Calculated properties

Q: What does PBE give for Ni₃Cu₃Sn₂ [Amm2, no. 38]?
A: The volume per atom is 13.7 Å³/atom.

Task: estimate the rigid-ion Morse (force field) result for TiSiO₄ [Pmn2₁, no. 31].
Answer: volume per atom 9.4 Å³/atom

Task: estimate the PBE result for Cd2HgTe3 [C222].
Answer: volume per atom 36.4 Å³/atom

Task: estimate the MACE-MPA-0 (machine-learned potential) result for InBSb₂ [R3m, no. 160].
Answer: volume per atom 26.2 Å³/atom

Q: What does PET-MAD-S 1.6 (machine-learned potential) give for Bi₃As₅ [R3m, no. 160] (under 1 GPa pressure) (remark: doubtful: it relaxed to a cell whose proportions differ from the given one's by over 8%)?
A: The volume per atom is 27.3 Å³/atom.

Task: estimate the PBE result for TaSbO5 [Pm].
Answer: volume per atom 14.1 Å³/atom

Task: estimate the PBE result for SnGe [R3̄m, no. 166].
Answer: volume per atom 30.3 Å³/atom

Task: estimate the LDA result for PdNi₃Si₄ [Pm, no. 6].
Answer: volume per atom 12.2 Å³/atom

Task: estimate the PBE result for Pb₃HfTi₂O₉ [P4mm, no. 99].
Answer: volume per atom 14.1 Å³/atom

Task: estimate the rev-vdW-DF2 result for Pb8C7Ge [P3m1].
Answer: volume per atom 20.4 Å³/atom

Task: estimate the PBE+D3(BJ) result for Sb₄Se₃S₃ [Pmn2₁, no. 31].
Answer: volume per atom 25.0 Å³/atom

Q: What does PBEsol give for Ba₂SO [P4/mmm, no. 123]?
A: The volume per atom is 27.2 Å³/atom.